Computed values

Formula	Symmetry	Case	Theory	Remark	Result
ZrHfO4	Pc	H–vacancy defect pair (H(i)–v(Zr)), polar orthorhombic phase, Hf and Zr in alternate (001) planes, charge -3, C1 symmetry	RPBE at r2SCAN's lattice	-	H–O bond length at the defect 0.972 angstrom; d(H···O) from the defect H to the closest acceptor it faces 2.361 angstrom
amorphous AlOF	-	reaction AlBr* + F* + HBr(g) → AlBr2* + HF(g) at a top Al atom (originally bonded to 4 F and 2 O), in a rebuilt form of the surface, 1.39 nm² cell	HSE06-D3(BJ)//r2SCAN+rVV10	not checked against measurements; a state may be metastable; one site of one small amorphous model	reaction energy ΔE for taking up the ligand 0.30 eV
a 5-atom Pt cluster on bare monoclinic HfO2(-111)	-	lowest heaped or upright form	r2SCAN+rVV10	-	minimum Pt-Pt interatomic distance in the cluster 2.50 angstrom; shortest adsorbate–O(surface) distance 2.01 angstrom; Bader charge transfer from the cluster to the support (positive when the cluster loses electrons) -0.26 e; cluster net spin magnetic moment from Hirshfeld analysis 0.1 μ_B; adhesion energy of the cluster to the support, without cluster relaxation energy (positive = attractive) 7.52 eV
4H-SiC	P63mc	Ir on Si's site, 4H polytype, hexagonal (h) Si site, charge +1, no free-carrier scattering, averaged over directions	HSE06 (partly with r2SCAN force constants) + T-matrix and Boltzmann transport	the same calculation in r2SCAN missed its lab check on dopants that give free carriers; the defect's scattering is probably a little low; from a small supercell, whose images affect the defect strongly	κ_ph (T = 300 K, n_def = 1 × 10¹⁷ cm⁻³) 464 W/mK; κ_ph (T = 300 K, n_def = 1 × 10¹⁸ cm⁻³) 426 W/mK; lattice thermal conductivity κ_l (300 K, 1e19 defects/cm³) 318 W/mK; phonon thermal conductivity at 300 K and a defect density of 1 × 10²⁰ cm⁻³ 145 W/mK
TiN(001)/a-HfO2/TiN(001) stack with 5.2 extra O atoms per nm²	-	added O atom (bonded to 2 Ti at 1.87 to 1.90 Å and 1 Hf at 2.09 Å; 1.5 Å into the amorphous HfO2 from the electrode's outer plane) at interstitial O (1.5 Å into the amorphous HfO2 from the electrode's outer plane) in a stack	LAK ΔSCF on r2SCAN geometries	atoms' shifts narrowly missed their lab check; one small model of the interface; the stack has a lower, rebuilt form; includes a wider rearrangement of the stack; atoms move off their sites; the shift's zero is unsure by a few tenths of an eV	O 1s XPS chemical shift from the mean binding energy 3–5.5 Å from the metal electrode in defect-free amorphous HfO2 -0.37 eV
amorphous SiO2 with 4.1 OH/nm²	-	tris(dimethylamino)silane adsorbed on a full inhibitor layer of (dimethylamino)trimethylsilane (bound by SiMe3(NMe2) + H* → SiC3H9* + C2H7N; 2.8 per nm²), 1.45 nm² cell	HSE06-D3(BJ)//r2SCAN+rVV10	not checked against measurements; one patch of a glass that a learned potential made; the slab has a lower form	molecular E_ads, negative for exothermic adsorption -0.67 eV
gaseous Zn(NCO)2⁻	-	doublet, anion of: bis(isocyanato)zinc	ωB97X-D3(BJ)	-	Zn Hirshfeld charge 0.20 e; Hirshfeld charge on each isocyanato ligand -0.60 e; Hirshfeld atomic spin population of zinc 0.81; Hirshfeld spin population on each isocyanato ligand 0.09
amorphous In-Ga-Zn oxide (In:Ga:Zn = 2:2:1)	-	O atom (bonded to 2 In and 2 Zn; 2.90 Å from the defect) at interstitial H (charge -1; as H on metal; nearest metals In at 1.7 Å, Ga at 2.5 Å, Ga at 2.6 Å, Zn at 3.2 Å and Ga at 3.3 Å)	LAK on r2SCAN geometries	such values missed their lab check; a learned potential made the glass; usually not the lowest form at this charge; includes a lasting rearrangement of the glass	C_Q(¹⁷O) 0.99 MHz
gas-phase reaction RhH(CO)4 → Rh(CO)4 + H	-	-	a collision-limit estimate on PBE0-D3(BJ) with Lindemann falloff	not checked against measurements	log10(k_max / s⁻¹) at 300 °C in 100 Pa N2, with k_max an upper bound on the rate constant -7.9
diamond cubic Si	Fd-3m	Cu–Zn defect pair (Cu(i)–Zn(Si)), charge +1, spin 1, about C3v symmetry, nucleus: Si with 4 Si at 2.35 to 2.38 Å and 1 Cu at 2.55 Å, 2.35 Å from the atom with the most spin, mean of 3 alike	PBEsol on HSE06 geometries	the ground state is unsure; probably depends on the cell's size; the isotropic part lacks core polarization	²⁹Si a_iso 2.07 MHz; ²⁹Si anisotropic hyperfine parameter b (with A∥ = a + 2b) -0.85 MHz
reaction [TiF2(OH)2(H2O)2](aq) ⇌ [TiF2(OH)3(H2O)]⁻(aq) + H⁺(aq)	-	-	r2SCAN-D4/SMD//B3LYP-D4 with 12 explicit outer waters	the same calculation in ωB97M-V/SMD missed its lab check; the method's mean absolute error on like measurements is 2.6 log units	negative base-10 logarithm of the acid dissociation constant at 25 °C 5.2
Y,Nb co-doped antipolar orthorhombic Pbca HfO2 with 6.25% Y and 6.25% Nb on the cation sites	-	stress-free, one quasi-random Hf28Y2Nb2O64 cell	r2SCAN+rVV10	not checked against measurements	energy relative to the polar orthorhombic Pca2_1 phase -18.0 meV per formula unit
gas-phase reaction Ga(nacnac)3 → Ga(nacnac)2 + nacnac	-	nacnac: N,N'-dimethyl-2,4-pentanediiminato	ωB97M(2)//PBE0-D3(BJ)	not checked against measurements; the program warned about an electronic state	ΔH_diss(298 K) of the bond 336.4 kJ mol⁻¹
MoP	P-6m2	vacancy-mediated Ru diffusion, on Mo's site, paired with a vacancy of Mo	PBEsol on r2SCAN geometries	the same calculation in r2SCAN missed its lab check; a structure wasn't relaxed in its final electronic state; a saddle isn't fully relaxed	diffusion activation energy at constant vacancy concentration 3.91 eV
2H-MoS2	P63/mmc	interstitial Ag	r2SCAN+rVV10	-	r_min(Ag–S), charge state q = +1 2.52 angstrom
gaseous ScOCl⁺	-	doublet, cation of: chlorooxoscandium	ωB97X-D3(BJ)	-	Sc Hirshfeld charge 1.24 e; O Hirshfeld charge -0.17 e; Cl Hirshfeld charge -0.07 e; Hirshfeld atomic spin population of scandium 0.02; Hirshfeld atomic spin population of oxygen 0.94; Hirshfeld atomic spin population of chlorine 0.04
amorphous InGaZnO4 (cooled at 3 K/ps)	-	O atom (bonded to 2 In, 1 Ga and 1 Zn; 3.62 Å from the defect) at interstitial H (charge +1; as a hydroxyl; nearest metals Zn at 2.5 Å, In at 2.6 Å, Ga at 2.9 Å, Zn at 2.9 Å and Zn at 3.1 Å)	LAK on r2SCAN geometries	such values missed their lab check; a learned potential made the glass; includes a lasting rearrangement of the glass	C_Q(¹⁷O) 2.37 MHz
gas-phase dissociation MoO(OMe)⁻ → Mo(OMe) + O⁻	-	-	ωB97M-V//ωB97X-D3(BJ)	not checked against measurements; unsure, as CCSD(T) disagrees	dissociation energy at 0 K 6.19 eV
wurtzite Al0.75Sc0.25N with Y on 16.7% of the cation sites	-	(0001) film at +2% biaxial strain, one quasi-random Al28Sc12Y8N48 cell	DFT (LDA)	the same calculation in r2SCAN+rVV10 missed its lab check	electromechanical coupling coefficient k_t² 35.6 %
bare Mo(110)	-	reaction [C4H9S]* + MoCl5 → Cl* + [C4H9S]MoCl4* at a full inhibitor layer of butanethiol (bound by BuSH → C4H9S* + ½ H2; 5.9 per nm²), less one molecule per cell,, 1.54 nm² cell	r2SCAN+rVV10	not checked against measurements; other bonds change too; the separated products may be too high	reaction energy including product desorption, relative to the separated reactants 1.03 eV
MoO2I2 + N2H4 → MoO2(NH2NH)I + HI (gas-phase protonolysis)	-	-	ωB97X-D3(BJ)	-	S(TS) − ΣS(isolated starting reactants) at 298 K and 1 bar for step 2 of 2 on the singlet path -168.2 J/(mol K); vibrational zero-point term in H(TS) − H(separated reactants) for elementary step 2 of 2 along the singlet route -10.6 kJ mol⁻¹
surface reaction CCH2CH2CCCHCHC* + O* ⟶ CCHCH2CCCHCHC* + OH* on the Ru(0001) slab	-	-	harmonic transition-state theory on rev-vdW-DF2	this method missed its lab check on barriers	base-10 logarithm of the per-site forward rate constant in s⁻¹ at 200 °C and unit coverages -2.4; base-10 logarithm of the per-site forward rate constant in s⁻¹ at 300 °C and unit coverages 0.4; base-10 logarithm of the per-site forward rate constant in s⁻¹ at 400 °C and unit coverages 2.3; log10 of the backward rate constant in site⁻¹ s⁻¹ at 300 °C and unit coverages 5.0
w-AlN	-	Sn dopant on an Al site (Sn(Al)), net spin 1 μB at charge 0 and 0 μB at charge -1	DD-r2SCAN	one charge is never the lowest (negative U); one vibration describes it poorly; such barriers missed their lab check, and real ones can be far lower	classical barrier to electron trapping by the defect in charge state 0, from configuration-coordinate curves 0.04 eV; Marcus activation energy for electron capture by the defect in charge state 0 0.02 eV; hole capture barrier from Marcus theory (initial charge state -1) 2.20 eV
amorphous indium gallium zinc oxide (In:Ga:Zn = 3:2:1 in atomic ratio) with interstitial oxygen	-	at a site where it rests at charge 0 as a peroxide ion, with O bonded to Zn at 2.10 Å, In at 2.13 Å, In at 2.37 Å, and O bonded to Ga at 2.08 Å, In at 2.27 Å, In at 2.58 Å	DD-PBE0	a learned potential made the glass; not checked against measurements, and a related check on crystals missed; one site in one model	(2−/0) level's depth below the conduction band minimum 1.11 eV; (2−/0) level relative to the valence band maximum 1.93 eV
the gas-phase dissociation GeHBr3 → GeHBr2 + Br	-	-	CCSD(T)//ωB97X-D3(BJ)	not checked against measurements	D_0 3.29 eV
Au_6 cluster adsorbed on Cu(100)	-	lowest heaped or upright form	r2SCAN+rVV10	-	minimum Au-Au interatomic distance in the cluster 2.72 angstrom; shortest adsorbate–Cu(surface) distance 2.48 angstrom; Bader charge transfer from the cluster to the support (positive when the cluster loses electrons) -1.47 e; cluster net spin magnetic moment from Hirshfeld analysis 0.0 μ_B; adhesion energy of the cluster to the support, without cluster relaxation energy (positive = attractive) 12.77 eV
amorphous gallium-zinc oxide (2:1 Ga:Zn)	-	Zn atom (neighbours O at 1.97, 2.09, 2.12, 2.16 and 2.21 Å; nearest metal Zn at 2.82 Å; 2.71 Å from the defect) at an O vacancy holding two H (charge +1; as two H on metals; the missing O was bonded to 2 Ga and 2 Zn; nearest metals Ga at 2.2 Å, Zn at 2.4 Å, Ga at 2.4 Å, Zn at 2.6 Å and Ga at 3.6 Å)	DFT-r2SCAN	a learned potential made the glass; this form is never the stable one in HSE06	N_s↑ − N_s↓ in the atom's PAW sphere -0.002 electrons; p-electron spin moment of the atom within its PAW sphere -0.002 electrons; on-site d spin population (PAW sphere) 0.001 electrons
wurtzite GaN	P63mc	Ti on Ga's site, charge 0, spin 1/2, about Cs symmetry, nucleus: Ga with 4 N at 1.94 to 1.96 Å, 3.23 Å from the atom with the most spin, mean of 2 alike	r2SCAN on HSE06 geometries	-	spin density integrated over the atom's Voronoi cell 0.008 electrons
yttrium and molybdenum co-doped ZrO2, monoclinic P21/c polymorph, 12.5% and 6.25% of cation sites respectively	-	stress-free, one quasi-random Zr26Y4Mo2O64 cell	HSE06 on r2SCAN+rVV10 geometries	not checked against measurements	top of the occupied states relative to that of the polar Pca2_1 phase, anion-aligned 0.01 eV; CBM position referenced to the CBM of the polar Pca21 phase, using anion alignment -0.02 eV
oxygen vacancy with incorporated nitrogen near the interface between amorphous HfO2 and the amorphous In2O3 beneath it	-	0.0 Å into the amorphous HfO2 from interface 1	DFT-r2SCAN	one site in one model; shallow levels aren't counted; includes a wider rearrangement of the stack	stable charge state q at E_F = E_V (amorphous In2O3) 4 e; stable charge state with the Fermi level at the conduction band minimum of a-In2O3 -1 e
In-Ga-Zn oxide (amorphous, 2:1:1 metal atomic ratio)	-	O atom (bonded to 2 In and 2 Zn; 3.06 Å from the defect) at interstitial H (charge -1; as H on metal; nearest metals Ga at 1.6 Å, Zn at 2.4 Å, In at 2.7 Å, In at 3.3 Å and In at 3.3 Å)	DFT-r2SCAN	not checked against measurements; a learned potential made the glass; usually not the lowest form at this charge; without the cell's charged background, about 0.2 eV higher per unit of positive charge; with the core hole its sign may differ	initial-state ΔBE(O 1s) vs. the O mean in the defect-free film -0.19 eV; initial-state oxygen 1s core-electron binding energy minus that of the same atom without the defect -0.24 eV
HNMe2 adsorbed on fluorinated β-Ga2O3(010), with 2.9 terminal F and 8.7 bridging F per nm²	-	coverage 0.73 per nm², intact	RPBE-D3//r2SCAN+rVV10	not checked against measurements; the surface is metastable, as it has a lower form	adsorption energy, negative when adsorption is favourable -1.91 eV